- Ag2 Se1 Te2 (001) (space group #12), t$_{film}$ = 17.1 Å: PBEsol surface energy σ 0.53 J/m²
- Ir8 Pt1 (100) (space group #139), t$_{film}$ = 16.3 Å: r2SCAN surface energy σ 3.15 J/m²
- Cs3 O4 Pt1 (100) (space group #139), t$_{film}$ = 10.1 Å: r2SCAN surface energy σ 0.46 J/m²
- Ag2 Ge1 Hg1 S1 Se3 (010) (space group #8), t$_{film}$ = 16.6 Å: HSE06 surface energy σ 0.26 J/m²